alpha-VSr₂O₄ [No. 139], (1 0 0) facet, film thickness 7.6 Å by vdW-DF (remark: doubtful: it includes the strain energy of another functional's geometry) -> γ_surf 1.16 J/m2